{"compound": "beryllium", "space_group": "No. 194", "system": "sheared along [1-100] on (0001), cell otherwise free to relax", "method": "RPBE", "remark": "not checked against measurements", "engineering shear strain γ_m corresponding to the stress maximum [%]": 14}
{"compound": "gallium oxide", "space_group": "No. 167", "system": "corundum structure, (0001)[-1100] shear, all other stress components relaxed", "method": "DFT (PBEsol)", "remark": "not checked against measurements; in r2SCAN an instability sets in before the peak", "engineering shear strain γ_m corresponding to the stress maximum [%]": 21}
{"compound": "hafnium disulfide", "space_group": "No. 164", "system": "1T polytype, shearing of (0001) planes in the [1-100] direction, other stresses allowed to relax", "method": "optB88-vdW", "remark": "not checked against measurements; the indices depend on the axes' setting, which may be turned 180° about c from the usual one", "engineering shear strain γ_m corresponding to the stress maximum [%]": 8.8}
{"compound": "pentamolybdenum trisilicide", "space_group": "No. 140", "system": "W5Si3 structure, sheared on the (010) plane in the [001] direction, all other stresses zero", "method": "DFT (PBEsol)", "remark": "not checked against measurements", "engineering shear strain γ_m corresponding to the stress maximum [%]": 24.5}
{"compound": "titanium dioxide", "space_group": "No. 136", "system": "rutile type, shear system (001)[010], other stress components held at zero", "method": "DFT (PBEsol)", "remark": "not checked against measurements; in r2SCAN an instability sets in before the peak", "engineering shear strain γ_m corresponding to the stress maximum [%]": 30.8}
{"compound": "zirconia", "space_group": "No. 14", "system": "baddeleyite form, lattice parameters a < b < c, monoclinic angle β = 99°, under (011)[100] shear stress only", "method": "RPBE", "remark": "not checked against measurements; the functionals may not fail in the same way", "engineering shear strain γ_m corresponding to the stress maximum [%]": 9.3}
{"compound": "niobium nitride", "space_group": "No. 225", "system": "sheared along [100] on (001), cell otherwise free to relax", "method": "DFT (r2SCAN)", "remark": "not checked against measurements; in r2SCAN the structure is unstable, or nearly so, even before it's strained; earlier instabilities weren't tested", "engineering shear strain γ_m corresponding to the stress maximum [%]": 11}
{"compound": "molybdenum disulfide", "space_group": "No. 194", "system": "2H, (10-10)[-12-10] shear, all other stress components relaxed", "method": "r2SCAN+rVV10", "remark": "not checked against measurements; in r2SCAN+rVV10 an instability sets in before the peak", "engineering shear strain γ_m corresponding to the stress maximum [%]": 21}
{"compound": "palladium monosilicide", "space_group": "No. 62", "system": "MnP-type cell with c > a > b, [010] shear loading on (001), otherwise stress-free", "method": "DFT (PBEsol)", "remark": "not checked against measurements; the structure may change to another form before the highest stress; in r2SCAN an instability sets in before the peak", "engineering shear strain γ_m corresponding to the stress maximum [%]": 26.2}
{"compound": "scandium trialuminide", "space_group": "No. 221", "system": "L1₂ structure, shear on (001) along [110], all other stresses relaxed", "method": "DFT (r2SCAN)", "remark": "not checked against measurements; in r2SCAN an instability sets in before the peak", "engineering shear strain γ_m corresponding to the stress maximum [%]": 28}
{"compound": "germanium nitride", "space_group": "No. 176", "system": "β-Si3N4 structure, (0001)[-12-10] shear, other stress components relaxed", "method": "DFT (r2SCAN)", "remark": "not checked against measurements; the crystal gives way abruptly", "engineering shear strain γ_m corresponding to the stress maximum [%]": 24.9}
{"compound": "Pd2Al3", "space_group": "No. 164", "system": "D513, (11-20) plane sheared toward [0001], other stresses relaxed", "method": "DFT (PBEsol)", "remark": "not checked against measurements; the indices depend on the axes' setting, which may be turned 180° about c from the usual one", "engineering shear strain γ_m corresponding to the stress maximum [%]": 17.5}
{"compound": "rhodium silicide", "space_group": "No. 198", "system": "B20 structure, shear on the (001) plane in the [100] direction, all other stress components relaxed to zero", "method": "RPBE", "remark": "not checked against measurements", "engineering shear strain γ_m corresponding to the stress maximum [%]": 15.8}
{"compound": "disilicon dinitride oxide", "space_group": "No. 36", "system": "sinoite, axes with c < b < a, shearing (100) in [001], with the rest of the stress tensor relaxed", "method": "RPBE", "remark": "not checked against measurements", "engineering shear strain γ_m corresponding to the stress maximum [%]": 32.4}
{"compound": "Sn", "space_group": "I41/amd", "system": "white-tin-type structure, in shear on (010) along [001], other stresses relaxed", "method": "RPBE", "remark": "not checked against measurements; so low a stress is rough, and there may be a later peak; the functionals may not fail in the same way; the crystal gives way abruptly", "engineering shear strain γ_m corresponding to the stress maximum [%]": 4.4}
{"compound": "tantalum carbide", "space_group": "No. 225", "system": "sheared along [11-2] on (111), cell otherwise free to relax", "method": "RPBE", "remark": "not checked against measurements; in r2SCAN an instability sets in before the peak", "engineering shear strain γ_m corresponding to the stress maximum [%]": 45.5}
{"compound": "scandium nitride", "space_group": "No. 225", "system": "sheared along [110] on (001), cell otherwise free to relax", "method": "DFT (r2SCAN)", "remark": "not checked against measurements; in r2SCAN an instability sets in before the peak", "engineering shear strain γ_m corresponding to the stress maximum [%]": 24.5}
{"compound": "TaAl3", "space_group": "I4/mmm", "system": "D022 structure, in shear on (110) along [1-10], other stresses relaxed", "method": "DFT (r2SCAN)", "remark": "not checked against measurements; in r2SCAN an instability sets in before the peak", "engineering shear strain γ_m corresponding to the stress maximum [%]": 18.8}